Computed values

•Si≡O_3 centre near the Si(001)/SiO$_{2}$ interface (model 3), 3.6 Å into the amorphous SiO2 from interface 2, total charge 0, reaction: Si• + H2S → Si-SH + H by r2SCAN+rVV10 (remark: one path at one site in one model; not checked against measurements) -> activation energy of the forward reaction 0.15 eV, E$_{TS}$ − E$_{FS}$ 0.08 eV, ΔE = E$_{final}$ − E$_{initial}$ 0.06 eV
dangling bond on a germanium atom with two Ge and one O nearest neighbors, in the vicinity of the SiO$_{2}$/Ge(001) interface, 0.6 Å into the Ge from interface 1, total charge 0, reaction: Ge• + HCl → Ge-Cl + H by DFT (r2SCAN) (remark: one path at one site in one model; a route with other bond changes is lower; the released atom ends up bonded, not free; an end point may not be fully relaxed; may include a change elsewhere in the stack; more than one step, with one saddle converged; the path dips below its start; not checked against measurements) -> activation energy of the forward reaction 1.27 eV
O-vacancy center near the interface of a nitrided SiO$_{2}$ gate dielectric on polar-oriented 4H-SiC, 0.6 Å into the amorphous SiO2 from interface 2, the C face, (000-1), of 4H-SiC against nitrided SiO2, total charge 0, reaction: Si-C + H2O → Si-OH + H-C by DFT (r2SCAN) (remark: one path at one site in one model; an end point may not be fully relaxed; may include a change elsewhere in the stack; the path dips below its start; not checked against measurements) -> activation energy of the forward reaction 0.74 eV, ΔE = E$_{final}$ − E$_{initial}$ -1.25 eV
V_O near the orthorhombic HfO$_{2}$(100)/amorphous SiO$_{2}$ interface, 1.8 Å into the orthorhombic HfO2 from interface 2, total charge +1, reaction: H in the O vacancy → the vacancy + H on a nearby anion by DFT (r2SCAN) (remark: one path at one site in one model; not checked against measurements) -> activation energy of the forward reaction 2.42 eV, E$_{TS}$ − E$_{FS}$ 0.85 eV, ΔE = E$_{final}$ − E$_{initial}$ 1.56 eV
a Ga dangling bond (backed by three N) near the interface of SiO2 on the polar faces of Al0.25Ga0.75N, 0.6 Å into the Al0.25Ga0.75N from interface 1, the metal face, (0001), of Al0.25Ga0.75N against SiO2, total charge 0, reaction: among the atoms of Ga-H + H2O, a step that breaks Ga-H and O-H and forms Ga-O and H-H by DFT (r2SCAN) (remark: one path at one site in one model; a more direct path may be much lower; not checked against measurements) -> activation energy of the forward reaction 1.04 eV, E$_{TS}$ − E$_{FS}$ 0.06 eV
unsaturated Ge bond with Ge_2Si back-bonds near the SiO$_{2}$/Si$_{0.25}$Ge$_{0.75}$(001) interface, Si$_{0.25}$Ge$_{0.75}$ being strain-free, 0.5 Å into the Si0.25Ge0.75 from interface 2, total charge 0, reaction: Ge-H + H′2 → Ge-H′ + HH′ by r2SCAN+rVV10 (remark: one path at one site in one model; the same calculation in HSE06 missed its lab check) -> activation energy of the forward reaction 2.91 eV, E$_{TS}$ − E$_{FS}$ 2.24 eV, ΔE = E$_{final}$ − E$_{initial}$ 0.67 eV
SiO$_{2}$ on Si$_{0.75}$Ge$_{0.25}$(110) pseudomorphic to Si, Si dangling bond (backed by three Si, a centre of the Pb family) near the interface, 0.7 Å into the Si0.75Ge0.25 from interface 2, total charge 0, reaction: Si-H + H2O → Si-OH + H2 by r2SCAN+rVV10 (remark: one path at one site in one model; the bonds that change differ from those named; the reactants have a lower arrangement; not checked against measurements) -> activation energy of the forward reaction 1.22 eV
near-interface O dangling bond (one Si back-bond) for SiO$_{2}$ on Si$_{0.5}$Ge$_{0.5}$(001) biaxially strained to the Si lattice constant, 5.3 Å into the amorphous SiO2 from interface 1, total charge 0, reaction: O-H + H′2 → O-H′ + HH′ by HISS (remark: one path at one site in one model; the reactants have a lower arrangement; the same calculation in HSE06 missed its lab check) -> activation energy of the forward reaction 3.02 eV